## amorphous In-Ga-Zn oxide (In:Ga:Zn = 2:3:1), O atom (bonded to 2 In and 1 Ga; 3.24 Å from the defect) at an O vacancy holding two H (charge 0; as two H on metals; the missing O was bonded to 1 In and 2 Ga; nearest metals Ga at 1.8 Å, In at 2.1 Å, Ga at 2.5 Å, Zn at 3.3 Å and Ga at 3.4 Å)
LAK on r2SCAN geometries results
remark: such values missed their lab check; a learned potential made the glass
C_Q (e²qQ/h) of ¹⁷O: 4.87 MHz

## perovskite CaTiO3, stress-free, space group Pnma
r2SCAN+rVV10 results
remark: not checked against measurements
shortest pseudocubic lattice constant: 3.802 Å
middle pseudocubic lattice constant: 3.813 Å
longest pseudocubic lattice constant: 3.813 Å
unit-cell volume per formula unit (V/Z): 55.25 Å3
maximum atomic displacement from ideal positions: 0.44 Å

## Nb(CH3)Cl2 adsorbate on NbSi2(10-12), Si-terminated
optB88-vdW//rev-vdW-DF2 results
remark: the same calculation in rev-vdW-DF2 missed its lab check; the surface itself rearranges
formation energy relative to Nb(s), CH4(g), HCl(g) and H2(g): -2.96 eV

## ring cleavage of surface-bound cyclo[C(CH3)(NCH3)N(CH3)Si] to give the open-chain species SiC(CH3)(NCH3)2* on Ir(111)
rev-vdW-DF2 results
remark: this method missed its lab check; only an estimate, as no saddle converged; further bonds break past the saddle; the top lies below the separated reactants or products
transition-state energy relative to the adsorbed reactant: 1.26 eV

## gaseous SrBr2, name: strontium dibromide
r2SCAN-D4//ωB97X-D3(BJ) results
remark: not checked against measurements; an electronic state is unsure
first vertical ionization energy: 9.08 eV

## pristine Ru(0001), reaction AlCl3 → AlCl2* + Cl*, 1.01 nm² cell
rev-vdW-DF2//r2SCAN+rVV10 results
remark: not checked against measurements
reaction energy from the separated reactants to the adsorbed products: -2.56 eV

## [Ce(NH2O)(H2O)6]2+ cation in aqueous media, distorted dodecahedral, doublet, ligand bound by 1 O on N and 1 amine N; ligand, in any protonation state: hydroxylamine
B3LYP-D4/C-PCM with no outer waters results
oxygen–hydrogen bond length for the most positive hydrogen: 0.970 Å
ZPE: 445.5 kJ/mol
CN(Ce): 8

## monoclinic HfO2 in P21/c, C interstitial defect, charge +2, C1 symmetry, atom: the defect's C, with 2 O and 2 Hf as neighbours
r2SCAN meta-GGA results
largest eigenvalue of the on-site force-constant matrix (all other atoms held fixed): 50.3 eV/Å²
on-site force constant along the intermediate principal axis (all other atoms fixed): 41.8 eV/Å²
lowest eigenvalue of the single-atom Hessian (all other atoms frozen): 14.2 eV/Å²

## Si, Ar interstitial defect, with the pure elements as reservoirs
rev-vdW-DF2 with HSE06 band edges results
remark: a lower state may be missing; not checked against measurements
defect formation energy at mid-gap: 5.96 eV
most stable charge state with the Fermi level at midgap: 0.00 e

## O occupying an interstitial site at the CsCl-type NiAl Σ5 (210)/[001] symmetric tilt grain boundary, 1.36 solute atoms per nm²
r2SCAN + Landauer transport results
remark: this method missed its lab check on pure metals' clean boundaries; may not be converged
additional specific resistance due to the solute: 0.072 fΩ m²
resistance-area product: 0.890 fΩ m²
mean probability of electron backscattering at the interface: 47.5 %
areal Landauer conductance: 0.5338 ×10¹⁵ S/m²

## gas-phase reaction Ti(MeCp)Et3 → Ti(MeCp)HEt2 + C2H4
CCSD(T)//PBE0-D3(BJ) results
remark: not checked against measurements
ΔH‡ (298 K), one step: 125.8 kJ/mol

## non-crystalline InGaZnO4, In atom (bonded to 5 O; to 6 O without the defect; 2.27 Å from the defect) at an O vacancy (charge 0; the missing O was bonded to 3 In and 1 Ga; nearest metals In at 1.7 Å, In at 2.2 Å, Ga at 2.2 Å, In at 2.3 Å and Ga at 3.5 Å)
LAK on r2SCAN geometries results
remark: such values missed their lab check, which had only other elements; a learned potential made the glass; it may ionize in a larger cell
C_Q(¹¹⁵In): -150 MHz

## free pair of neutral beryllium and tin atoms, lowest electronic state found, head-on collision, by centre-of-mass energy
scalar-relativistic Hartree-Fock results
remark: not checked against measurements
distance of closest approach at 1000 eV: 0.3691 Å
distance of closest approach at 3000 eV: 0.2302 Å

## the gas-phase dissociation Si(NH2)(OMe)3 → Si(OMe)3 + NH2
ωB97M-V//ωB97X-D3(BJ) results
remark: not checked against measurements
bond dissociation energy (BDE) at 0 K: 5.01 eV

## methylated amorphous SiO2 (a model of SiOCH), with 2.8 Si-CH3 and 1.4 OH per nm², tricarbonyl(trimethylenemethane)ruthenium adsorbed on a full inhibitor layer of HCOOH (bound by HCOOH + OH* → CHO2* + H2O; 1.4 per nm²), 1.45 nm² cell, gas at 10 Pa
transition-state theory on HSE06-D3(BJ)//r2SCAN+rVV10 results
remark: not checked against measurements; one patch of a glass that a learned potential made; the slab may have a lower form; with estimated vibrations
log10 θ_eq of the intact molecule at 250 °C, neglecting reactions: -9.0

## bare TiN(100) surface, reaction [C5H4N]* + Ru(tmm)(CO)3 → [C5H4N]Ru(tmm)(CO)2* + CO (Ru(tmm)(CO)3 = tricarbonyl(trimethylenemethane)ruthenium) at a full inhibitor layer of pyridine (bound by pyridine → C5H4N* + ½ H2; 4.5 per nm²), less one molecule per cell,, 1.78 nm² cell
r2SCAN+rVV10 results
remark: not checked against measurements; from a constrained structure, not a true saddle
ΔE‡ relative to the separated reactants: 4.25 eV
E_a from the adsorbed state: 4.73 eV

## amorphous ternary oxide containing indium and gallium in a mole ratio of 2 to 1, Ga atom (bonded to 5 O; 3.88 Å from the defect) at interstitial H (charge -1; as a hydroxyl; nearest metals Ga at 2.3 Å, In at 2.6 Å, Ga at 2.7 Å, In at 3.0 Å and Ga at 3.5 Å)
r2SCAN meta-GGA results
remark: not checked against measurements; a learned potential made the glass; it may ionize in a larger cell; metals trap two of the electrons, and in HSE06 such forms are almost never as stable as charge +1; includes a lasting rearrangement of the glass; without the cell's charged background, about 0.2 eV higher per unit of positive charge; with the core hole its sign may differ
initial-state Ga 1s core-level shift (CLS) from the mean Ga binding energy in the defect-free film: 0.15 eV
initial-state Ga 1s core-level binding energy shift relative to the same atom in the defect-free structure: -0.04 eV

## H⁻ formation from gaseous HfHCl3 by electron-induced ion-pair dissociation, leaving HfCl3⁺
ωB97M-V//ωB97X-D3(BJ) results
remark: not checked against measurements
thermochemical threshold E_th(0 K): 10.30 eV

## adsorbed N(CH3)3 on Rh(111)
rev-vdW-DF2 results
remark: this method missed its lab check
E_ads (negative if bound): -1.33 eV
E_f [CH4(g)/NH3(g)/H2(g) reference]: 1.29 eV

## Mo in Im-3m, S migration by the interstitial mechanism, under 1 bar each of H2S and H2, as if the solution stayed dilute and no compound formed
r2SCAN + harmonic transition-state theory results
remark: not checked against measurements; the barrier differs much at the rougher settings that chose the path
base-10 logarithm of the permeability in atoms per meter per second at 100 °C: -40.6
base-10 logarithm of the permeability in atoms per meter per second at 400 °C: -14.1
base-10 logarithm of the permeability in atoms per meter per second at 800 °C: -1.7

## rock-salt Al0.83Sc0.17N doped with 4.17 at.% Lu (cation basis), stress-free, one quasi-random Al38Sc8Lu2N48 cell
DFT-LDA results
remark: the same calculation in r2SCAN+rVV10 missed its lab check
ΔE relative to wurtzite: 118.7 meV per formula unit

## gaseous CF3COF, name: trifluoroacetyl fluoride
ωB97M-V//ωB97X-D3(BJ) results
cation relaxation energy (E_relaxed − E_neutral geometry): -0.65 eV

## amorphous indium gallium zinc oxide with an atomic ratio of In:Ga:Zn = 1:3:6, Zn atom (bonded to 4 O; 3.29 Å from the defect) at interstitial H (charge -1; as H on metal; nearest metals Ga at 1.6 Å, Zn at 1.9 Å, Zn at 2.6 Å, Ga at 2.7 Å and Ga at 3.1 Å)
r2SCAN meta-GGA results
remark: not checked against measurements; a learned potential made the glass; usually not the lowest form at this charge; without the cell's charged background, about 0.2 eV higher per unit of positive charge; with the core hole its sign may differ
initial-state Zn 1s core-level shift (CLS) from the mean Zn binding energy in the defect-free film: -0.23 eV
initial-state Zn 1s core-level binding energy shift relative to the same atom in the defect-free structure: -0.10 eV

## α-Al2O3, N replacing O adjacent to an Al vacancy defect, charge -1, spin 1/2, about C1 symmetry, nucleus: O with 1 N at 1.42 Å and 2 Al at 1.92 to 2.00 Å, 1.42 Å from the atom with the most spin
HSE06 hybrid DFT results
isotropic ¹⁷O HFCC: -10.6 MHz
¹⁷O axial hyperfine parameter b with A∥ = a + 2b: -17.4 MHz
¹⁷O quadrupolar coupling constant C_Q: -12.5 MHz
nuclear quadrupole coupling asymmetry η: 0.35
net unpaired spin inside the atomic Voronoi polyhedron: 0.082 electrons
l = 0 projected spin population in the atom's PAW sphere: 0.001 electrons